Calculated properties

formula; case; method; shortest bond from adsorbate C to surface Rh [Å]; longest C-C bond length within the adsorbate [Å]
tailed-C7 adsorbed on Rh(111); tailed-C7: a ring of six bare carbon atoms with a seventh on it; rev-vdW-DF2; 1.91; 1.52